{"formula": "SnPbGe2Si20", "sg": "P1", "xc": "r2SCAN", "remark": "doubtful: it includes the strain energy of another functional's geometry", "ΔE_mix vs. Cm SnGeSi10 and Cm PbGeSi10 [meV per atom]": -0.023}